DFT (r2SCAN) gives Au3Ca2Ga2 in Cmcm, #63 an intermediate principal plasma energy normalized to the largest of 0.84, a flat-surface absorptance averaged over the solar spectrum of 36 %, a daylight transmittance at a film thickness of 200 nm of 0.00 %, a −Re(ε)/Im(ε) at a wavelength of 555 nm of 0.34, a reflectance (555 nm) of 54 % and a variation of reflectance R with polarisation at 555 nm of 31 points.

DFT (r2SCAN) gives Ag2Pd5Sb in I4/mmm, #139 an intermediate principal plasma energy normalized to the largest of 0.87, a flat-surface absorptance averaged over the solar spectrum of 35 %, a daylight transmittance at a film thickness of 10 nm of 24 %, a −Re(ε)/Im(ε) at a wavelength of 633 nm of 0.42, a reflectance (633 nm) of 63 % and a variation of reflectance R with polarisation at 633 nm of 3 points.

DFT (r2SCAN) predicts that Bi2LaMg2 in P-3m1, #164 has an intermediate principal plasma energy normalized to the largest of 1, a flat-surface absorptance averaged over the solar spectrum of 60 %, a daylight transmittance at a film thickness of 10 nm of 30 %, a −Re(ε)/Im(ε) at a wavelength of 633 nm of 0.00, a reflectance (633 nm) of 40 % and a variation of reflectance R with polarisation at 633 nm of 9 points.

DFT (r2SCAN) predicts that Zr10C9 in C2/c has an intermediate principal plasma energy normalized to the largest of 0.83, a flat-surface absorptance averaged over the solar spectrum of 52 %, a daylight transmittance at a film thickness of 10 nm of 31 %, a −Re(ε)/Im(ε) at a wavelength of 633 nm of 0.00, a reflectance (633 nm) of 44 % and a variation of reflectance R with polarisation at 633 nm of 2 points.

DFT (r2SCAN) predicts that AlLa4Mg3 in R-3m, #166 has an intermediate principal plasma energy normalized to the largest of 1, a flat-surface absorptance averaged over the solar spectrum of 40 %, a daylight transmittance at a film thickness of 10 nm of 22 %, a −Re(ε)/Im(ε) at a wavelength of 633 nm of 0.23, a reflectance (633 nm) of 60 % and a variation of reflectance R with polarisation at 633 nm of 1 points.

DFT (r2SCAN) predicts that AlOTi3 in Cmcm, #63 has an intermediate principal plasma energy normalized to the largest of 0.65, a flat-surface absorptance averaged over the solar spectrum of 45 %, a daylight transmittance at a film thickness of 200 nm of 0.00 %, a −Re(ε)/Im(ε) at a wavelength of 555 nm of 0.00, a reflectance (555 nm) of 53 % and a variation of reflectance R with polarisation at 555 nm of 6 points.

DFT (r2SCAN) gives Cu2SnTe3 in Imm2, #44 (remark: only rough, in a semimetal) an intermediate principal plasma energy normalized to the largest of 0.78.

DFT (r2SCAN) gives Ge6Ho4Ir7 in Im-3m, #229 an intermediate principal plasma energy normalized to the largest of 1, a flat-surface absorptance averaged over the solar spectrum of 54 %, a daylight transmittance at a film thickness of 10 nm of 18 %, a −Re(ε)/Im(ε) at a wavelength of 300 nm of 0.00, a reflectance (300 nm) of 46 % and a variation of reflectance R with polarisation at 300 nm of 0 points.

DFT (r2SCAN) predicts that Cu10LaY in Pmmm, #47 has an intermediate principal plasma energy normalized to the largest of 0.59, a flat-surface absorptance averaged over the solar spectrum of 31 %, a daylight transmittance at a film thickness of 200 nm of 0.00 %, a −Re(ε)/Im(ε) at a wavelength of 555 nm of 0.43, a reflectance (555 nm) of 55 % and a variation of reflectance R with polarisation at 555 nm of 15 points.

r2SCAN+rVV10 predicts that TiGaGe in Cmcm has an intermediate principal plasma energy normalized to the largest of 0.99, a flat-surface absorptance averaged over the solar spectrum of 45 %, a daylight transmittance at a film thickness of 10 nm of 18 %, a −Re(ε)/Im(ε) at a wavelength of 633 nm of 0.00, a reflectance (633 nm) of 51 % and a variation of reflectance R with polarisation at 633 nm of 12 points.

DFT (r2SCAN) predicts that CTiV2 in Cmmm, #65 has an intermediate principal plasma energy normalized to the largest of 0.71, a flat-surface absorptance averaged over the solar spectrum of 42 %, a daylight transmittance at a film thickness of 200 nm of 0.00 %, a −Re(ε)/Im(ε) at a wavelength of 555 nm of 0.00, a reflectance (555 nm) of 56 % and a variation of reflectance R with polarisation at 555 nm of 13 points.

DFT (r2SCAN) predicts that ScZr3N in Pm-3m has an intermediate principal plasma energy normalized to the largest of 1, a flat-surface absorptance averaged over the solar spectrum of 44 %, a daylight transmittance at a film thickness of 10 nm of 30 %, a −Re(ε)/Im(ε) at a wavelength of 633 nm of 0.00, a reflectance (633 nm) of 45 % and a variation of reflectance R with polarisation at 633 nm of 0 points.

DFT (r2SCAN) predicts that ZrAl3-type InPd3 has an intermediate principal plasma energy normalized to the largest of 1, a flat-surface absorptance averaged over the solar spectrum of 34 %, a daylight transmittance at a film thickness of 10 nm of 23 %, a −Re(ε)/Im(ε) at a wavelength of 633 nm of 0.57, a reflectance (633 nm) of 68 % and a variation of reflectance R with polarisation at 633 nm of 1 points.

DFT (r2SCAN) gives Cr5Mo in Cmmm, #65 an intermediate principal plasma energy normalized to the largest of 0.95, a flat-surface absorptance averaged over the solar spectrum of 45 %, a daylight transmittance at a film thickness of 200 nm of 0.00 %, a −Re(ε)/Im(ε) at a wavelength of 555 nm of 0.00, a reflectance (555 nm) of 57 % and a variation of reflectance R with polarisation at 555 nm of 3 points.

DFT (r2SCAN) predicts that Bi3Np in Pm-3m, #221 has an intermediate principal plasma energy normalized to the largest of 1, a flat-surface absorptance averaged over the solar spectrum of 34 %, a daylight transmittance at a film thickness of 10 nm of 14 %, a −Re(ε)/Im(ε) at a wavelength of 633 nm of 0.20, a reflectance (633 nm) of 65 % and a variation of reflectance R with polarisation at 633 nm of 1 points.

DFT (r2SCAN) predicts that Al6Cu6Th in Immm, #71 has an intermediate principal plasma energy normalized to the largest of 0.84, a flat-surface absorptance averaged over the solar spectrum of 36 %, a daylight transmittance at a film thickness of 10 nm of 16 %, a −Re(ε)/Im(ε) at a wavelength of 633 nm of 0.09, a reflectance (633 nm) of 62 % and a variation of reflectance R with polarisation at 633 nm of 5 points.